crystal & symmetry & system & method & remark & result \\
\hline
K2NaIrH6 & Fm-3m & Pt substituting for Ir, 1 in 4 & MS2 & doubtful: it includes the strain energy of another functional's geometry & substitutional energy 0.9 eV \\
La₂CuSi₂ & C2/m, no. 12 & - & HSE06 & - & density of states N(E) averaged over approximately E_F ± 0.4 eV 0.479 states/eV per atom \\
B1 RbBr & - & S_Br, 1 in 16 & r2SCAN & - & substitutional energy 3.4 eV \\
CaAuAl₂(001) slab & Cmcm, no. 63 & 7.0 Å film & HSE06 & doubtful & density of states N(E) averaged over approximately E_F ± 0.2 eV 0.459 states/eV per atom \\
Ag₂HgSiS₄ & I-42m, no. 121 & Ga_Hg, 1 in 4 & HSEsol & - & theoretical largest energy gap near the Fermi level 0.659 eV; theoretical highest occupied to lowest unoccupied eigenvalue gap 0.000 eV \\
Nb₂Sn₃(001) slab & Cmce, no. 64 & 7.1 Å film & HSE06 & doubtful: it includes the strain energy of another functional's geometry & specific surface energy 1.5 J m-2 \\
Zr₄C₂NO & R-3m, no. 166 & neutral Hᵢ, 32-atom cell & r²SCAN+D3(BJ) & - & density of states N(E) averaged over approximately E_F ± 0.4 eV 0.285 states/eV per atom \\
Zn2GeSiN4 & I-4 & Bi substituting for Ge, 1 in 4 & r2SCAN & - & total spin magnetic moment of the cell 0.999 μB; maximum spin magnetic moment on a single atom 0.167 μB \\
TiPt₇(100) slab & I4/mmm, no. 139 & 5.8 Å film & SG4 & - & WF 5.3 eV \\
In₂PAs(100) slab & Pmn2₁, no. 31 & 8.5 Å film & PBEsol & - & electron affinity (EA) 4.0 eV \\
W3MoN4 & Pmn21 & (110) surface, 8.1 Å film & HSE06 & - & density of states N(E) averaged over approximately E_F ± 0.2 eV 0.425 states/eV per atom \\
K₂Sc₂TeSeS₂ & Cm, no. 8 & - & MACE-MPA-0 (machine-learned potential) & - & volume 26 Å^3/atom \\
ScNi₂AsO₆ & R3, no. 146 & Ti_Sc, 1 in 4 & HSE06 & doubtful: it includes the strain energy of another functional's geometry & substitutional energy 1.8 eV \\
Zr2MoCu & P4/mmm & (110) surface, 9.4 Å film & LDA & - & WF 4.0 eV \\
KLiCu₂Cl₄ & I222, no. 23 & - & LDA & - & lowest q = 0 optical phonon frequency ν_opt (minus sign if imaginary) 31.50 1/cm \\
Co6BSiGe & P-6 & - & SevenNet-0 (machine-learned potential) & doubtful: it relaxed to a cell whose proportions differ from the given one's by over 8% & heat of formation -0.3 eV/atom \\
PtCuTe₄ & P2/m, no. 10 & Co_Cu, 1 in 8 & v2-sregTM & - & density of states N(E) averaged over approximately E_F ± 0.4 eV 0.492 states/eV per atom \\
fluorite-type AuIn₂ & - & Y_In, 1 in 16 & PBEsol & doubtful & substitutional energy -1.0 eV \\
vacancy-ordered double perovskite Rb₂ZrCl₆(111) slab & - & 5.8 Å film & LDA & - & VBM depth below vacuum 7.1 eV \\
WGe₂ & P6₂22, no. 180 & - & PET-OMAD-S (machine-learned potential) & - & volume 15 Å^3/atom \\
Mg₅PtZn₄ & P4/mmm, no. 123 & Al_Mg (next to 6 Mg and 8 Zn), 1 in 20 & rev-vdW-DF2 & doubtful: it includes the strain energy of another functional's geometry & substitutional energy 0.3 eV \\
RuRhCrFeP₄ & Pm, no. 6 & - & PBEsol & - & mixing enthalpy with respect to Pm RuRhFe₂P₄ and Pm RuRhCr₂P₄ 8.479 meV per atom; polycrystalline Poisson's ratio ν (Hill average) 0.287; aggregate compressional wave velocity V_P 7.019 km/s; transverse acoustic velocity v_T in polycrystalline form 3.834 km/s; Debye temperature (elastic) 551.5 K \\
ZrIrSi & - & (100) slab, about 13 Å thick, with Pb for the outermost Si & HSE06 & - & theoretical electronic band gap 0.0 eV \\
BaCuSi & P4/nmm & (100) surface, 8.3 Å film & r²SCAN+SOC & doubtful & density of states N(E) averaged over approximately E_F ± 0.2 eV 0.374 states/eV per atom \\